{"formula": "KSrBi", "sg": "F-43m", "xc": "PET-OMat-S (machine-learned potential)", "formation enthalpy [eV per atom]": -0.62}
{"formula": "Sr2IrSnN2", "sg": "Pmmm", "xc": "optB88-vdW", "remark": "doubtful: it includes the strain energy of another functional's geometry", "formation enthalpy [eV per atom]": -0.61}
{"formula": "LaPdIn2Si", "sg": "Imm2", "xc": "LDA", "formation enthalpy [eV per atom]": -0.60}
{"formula": "KRbAg2ZrTe4", "sg": "P2", "xc": "HSE", "formation enthalpy [eV per atom]": -0.91}
{"formula": "PdCu4Sb", "sg": "F-43m", "xc": "r²SCAN", "formation enthalpy [eV per atom]": -0.01}
{"formula": "Ti2MoGeSi5", "sg": "C2", "xc": "OFR2", "formation enthalpy [eV per atom]": -0.46}
{"formula": "InGa2Al2Sb5", "sg": "Cm", "xc": "AM05", "remark": "doubtful: it includes the strain energy of another functional's geometry", "formation enthalpy [eV per atom]": -0.10}
{"formula": "cadmium gallium telluride (CdGa2Te4)", "sg": "R-3m", "xc": "optB86b-vdW", "remark": "doubtful: it includes the strain energy of another functional's geometry", "formation enthalpy [eV per atom]": -0.24}
{"formula": "ordered CdGa0.5Al0.5", "sg": "C2/m", "xc": "GGA-PBEsol", "formation enthalpy [eV per atom]": 0.07}
{"formula": "MoPtTe4", "sg": "P-3m1", "xc": "RPA@PBEsol", "remark": "doubtful: it includes the strain energy of another functional's geometry", "formation enthalpy [eV per atom]": -0.20}
{"formula": "Ti2CB", "sg": "P-3m1", "xc": "HSE", "remark": "doubtful: it includes the strain energy of another functional's geometry", "formation enthalpy [eV per atom]": -0.71}
{"formula": "NaAlS2", "sg": "R-3m", "xc": "MACE-MPA-0 (machine-learned potential)", "formation enthalpy [eV per atom]": -1.18}
{"formula": "Ba2SnPb3O6", "sg": "P1", "xc": "GGA-PBEsol", "formation enthalpy [eV per atom]": -1.71}
{"formula": "CuAg", "sg": "Pmmn", "xc": "PET-OMat-S (machine-learned potential)", "formation enthalpy [eV per atom]": 0.12}
{"formula": "RbLiPdF6", "sg": "P312", "xc": "GGA-PBEsol", "formation enthalpy [eV per atom]": -2.11}
{"formula": "Sr2AgCu", "sg": "R3m", "xc": "GGA-PBEsol", "formation enthalpy [eV per atom]": -0.13}
{"formula": "Cd2ZnSSe2", "sg": "P3m1", "xc": "HSE", "formation enthalpy [eV per atom]": -0.78}
{"formula": "Sc6AlSnC2", "sg": "Fm-3m", "xc": "TM", "formation enthalpy [eV per atom]": -0.77}
{"formula": "ordered Cs0.5Rb0.5I", "sg": "P4/mmm", "xc": "GGA-PBEsol", "formation enthalpy [eV per atom]": -1.66}
{"formula": "Pb4HgTeSe4", "sg": "I4/m", "xc": "GGA-PBEsol", "formation enthalpy [eV per atom]": -0.40}
{"formula": "ordered GeS0.8Se0.2", "sg": "R-3m", "xc": "r²SCAN", "formation enthalpy [eV per atom]": -0.15}
{"formula": "CuGeP2", "sg": "I-42d", "xc": "HSE", "formation enthalpy [eV per atom]": -0.01}
{"formula": "K2YSbTe4", "sg": "P2/m", "xc": "r²SCAN", "formation enthalpy [eV per atom]": -1.15}
{"formula": "Sc4ZrTiIn6", "sg": "I4/mmm", "xc": "HSE", "formation enthalpy [eV per atom]": -0.47}